clean W(110) compared with amorphous HfO2 with an OH density of 6.7 nm⁻², initial uptake of tetrakis(dimethylamido)hafnium after the inhibitor butanal (100 Pa; a layer with a one-molecule gap in each cell wherever it stays), under 10 Pa of precursor / transition-state theory on rev-vdW-DF2//r2SCAN+rVV10 (no better than guessing on published processes) (remark: this method missed its lab check on sticking probabilities; first steps on ideal surfaces, not a film's selectivity; one patch of a glass that a learned potential made; this approach missed its lab check on selectivity; uptake on HfO2 is rough; uptake on W(110) may be too high) / log10 of the uptake rate on W(110) over that on HfO2 (150 °C) -7.2 / log10 of the uptake rate on W(110) over that on HfO2 (250 °C) -7.9 / log10 of the uptake rate on W(110) over that on HfO2 (350 °C) -8.1